Simulation summary

DFT (r2SCAN) run on monoclinic HfO2, As_O, at the O site with 4 Hf neighbors (average distance 2.20 Å), spin moment 0 μB in the +5 charge state and 1 μB in the +4 charge state, with the +5 charge state in a metastable structure (remark: it has rearranged away from the named sites; one charge is never the lowest (negative U); an unsure charge correction; such values missed their lab check) finished: reorganisation energy λ for q = +5, starting at the q = +4 equilibrium geometry = 1.27 eV, dimensionless Huang–Rhys coupling constant S for the defect relaxing in charge state +5 from its charge +4 geometry = 47, ħω_eff, charge state q = +5, along the +5/+4 configuration coordinate = 22 meV, reorganisation energy λ for q = +4, starting at the q = +5 equilibrium geometry = 2.56 eV, dimensionless Huang–Rhys coupling constant S for the defect relaxing in charge state +4 from its charge +5 geometry = 110, ħω_eff, charge state q = +4, along the +5/+4 configuration coordinate = 22 meV
HISS run on diamond cubic Si, Vac_Si–O_i pair, μ_tot(q = +1) = 1 μB, μ_tot(q = 0) = 0 μB (remark: a lower electronic state was found; from an extrapolated curve; such values missed their lab check) finished: reorganisation energy λ for q = +1, starting at the q = 0 equilibrium geometry = 0.80 eV
DD-r2SCAN run on alpha-quartz SiO2 in P3221, #154, Ir_Si, total spin moment of 1 μB in the -2 charge state and 2 μB in the -3 charge state, with a metastable structure in the -2 charge state (remark: a lower electronic state was found; the spin is unsure; an unsure charge correction; such values missed their lab check) finished: reorganisation energy λ for q = -2, starting at the q = -3 equilibrium geometry = 1.37 eV, dimensionless Huang–Rhys coupling constant S for the defect relaxing in charge state -2 from its charge -3 geometry = 48, ħω_eff, charge state q = -2, along the -2/-3 configuration coordinate = 23 meV, reorganisation energy λ for q = -3, starting at the q = -2 equilibrium geometry = 1.67 eV, dimensionless Huang–Rhys coupling constant S for the defect relaxing in charge state -3 from its charge -2 geometry = 49, ħω_eff, charge state q = -3, along the -2/-3 configuration coordinate = 29 meV
DFT (r2SCAN) run on beta-Si3N4 in P63/m, Sb on N's site, on the N site with 3 Si neighbours at a mean 1.74 Å, net spin 0 μB at charge +4 and 1 μB at charge +3 (remark: it has rearranged away from the named sites; an unsure charge correction; one charge would lose its carrier to a band; such values missed their lab check) finished: reorganisation energy λ for q = +4, starting at the q = +3 equilibrium geometry = 0.73 eV, dimensionless Huang–Rhys coupling constant S for the defect relaxing in charge state +4 from its charge +3 geometry = 22, ħω_eff, charge state q = +4, along the +4/+3 configuration coordinate = 26 meV, reorganisation energy λ for q = +3, starting at the q = +4 equilibrium geometry = 0.81 eV, dimensionless Huang–Rhys coupling constant S for the defect relaxing in charge state +3 from its charge +4 geometry = 23, ħω_eff, charge state q = +3, along the +4/+3 configuration coordinate = 28 meV